When monoclinic AgF₅Pt (space group #15) is calculated with r2SCAN meta-GGA, the mean electron mass is 2.80 m_e.
When trigonal Cs₂ScSe₄Y (space group #164) is calculated with r2SCAN+rVV10, the mean electron mass is 0.68 m_e.
When C16H22O10Pb2 (space group P-1) is calculated with r2SCAN+rVV10, the mean electron mass is 2.60 m_e.
We ran r2SCAN meta-GGA on rhombohedral thallium hexafluoroantimonate (space group #166) and found that its mean electron mass is 0.98 m_e.
We ran r2SCAN+rVV10 on CuInF6 (space group C2/m) and found that its mean electron mass is 16.00 m_e.
When monoclinic F₅LaMn (space group #15) is calculated with r2SCAN+U, the mean electron mass is 40.00 m_e.
When monoclinic Cl₈Cs₂Zr (space group #12) is calculated with r2SCAN+rVV10, the mean electron mass is 1.40 m_e.
When monoclinic B₃Be₂KO₇ (space group #15) is calculated with r2SCAN meta-GGA, the mean electron mass is 0.58 m_e.
When monoclinic InSe₆Sr₅ (space group #12) is calculated with r2SCAN+rVV10, the mean electron mass is 5.90 m_e.
When triclinic C₄H₉CaCl₂N₃O₁₁ (space group #2) is calculated with r2SCAN+rVV10, the mean electron mass is 7.50 m_e.
We ran r2SCAN+rVV10 on cubic FRb₃Te (space group #221) and found that its mean electron mass is 0.28 m_e.
When Ca2CdBiSb (space group Cmc21) is calculated with r2SCAN+rVV10, the mean electron mass is 0.32 m_e.